Calculations on the tin bismuth telluride SnBi$_{4}$Te$_{7}$ [P$\bar{3}$m1] (+3.6% biaxial strain in the (0001) plane, other dimensions held) with rev-vdW-DF2 yield a mean distance to the nearest neighbour of 3.174 Å, a shortest distance from Sn to its first shell of neighbours of 3.232 Å and a longest distance from Sn to its first shell of neighbours of 3.232 Å.